DFT (r2SCAN) run on La2RhCuGe2 (No. 187) finished: width of the hyperbolic region = 0.06 eV, average interband contribution to Im(ε) in the 800–2500 nm range = 34